Σ7 (321)[-111] symmetric tilt grain boundary in fcc Ag
functional: DFT-r2SCAN
shortest Ag-Ag distance: 2.69 Å